First-principles data

Crystal & Symmetry & Theory & Result \\
\hline
ScCoPtIn & F-43m & r2SCAN & average QTAIM charge of Sc 1.60 e; average QTAIM charge of Co -0.27 e; average QTAIM charge of Pt -1.68 e; average QTAIM charge of In 0.35 e \\
Tl$_3$GaBr$_6$ & Cmc2$_1$ & r²SCAN+rVV10 & average QTAIM charge of Tl 0.68 e; average QTAIM charge of Ga 1.40 e; average QTAIM charge of Br -0.58 e \\
CaTi$_4$Ir$_5$ & P4/mmm & r2SCAN & average QTAIM charge of Ca 1.28 e; average QTAIM charge of Ti 1.57 e; average QTAIM charge of Ir -1.51 e \\
C3H6N6O & P21/c & r²SCAN+rVV10 & average QTAIM charge of C 0.73 e; average QTAIM charge of H 0.10 e; average QTAIM charge of O -0.54 e; average QTAIM charge of N -0.37 e \\
AgTaO$_2$(SeO$_3$) & Pbcm & r2SCAN & average QTAIM charge of Ag 0.70 e; average QTAIM charge of Ta 3.07 e; average QTAIM charge of Se 2.10 e; average QTAIM charge of O -1.17 e \\
mercury tungstate (HgWO$_4$) & C2/c & r2SCAN & average QTAIM charge of Hg 1.20 e; average QTAIM charge of W 3.04 e; average QTAIM charge of O -1.06 e \\
KSm(SO4)2·H2O & P21/c & r2SCAN & average QTAIM charge of K 0.91 e; average QTAIM charge of Sm 2.37 e; average QTAIM charge of H 0.63 e; average QTAIM charge of S 4.09 e; average QTAIM charge of O -1.41 e \\
Pb(HF$_2$)$_2$ & Fddd & r2SCAN & average QTAIM charge of Pb 1.68 e; average QTAIM charge of H 0.74 e; average QTAIM charge of F -0.79 e \\
CoRh$_2$Pt$_9$ & P4/mmm & r2SCAN & average QTAIM charge of Co 0.79 e; average QTAIM charge of Rh 0.26 e; average QTAIM charge of Pt -0.15 e \\
Ta4W2Ga3C3 & C2/c & r2SCAN & average QTAIM charge of Ta 1.40 e; average QTAIM charge of W 0.80 e; average QTAIM charge of Ga -0.53 e; average QTAIM charge of C -1.88 e \\
Ba$_2$InAsTe$_5$ & Cmc2$_1$ & r²SCAN+rVV10 & average QTAIM charge of Ba 1.40 e; average QTAIM charge of In 0.80 e; average QTAIM charge of As 0.27 e; average QTAIM charge of Te -0.77 e \\
C$_6$H$_6$N$_4$NiS$_2$ & P2$_1$2$_1$2$_1$ & r²SCAN+rVV10 & average QTAIM charge of Ni 1.26 e; average QTAIM charge of C 0.53 e; average QTAIM charge of N -1.38 e; average QTAIM charge of H 0.11 e; average QTAIM charge of S 0.19 e \\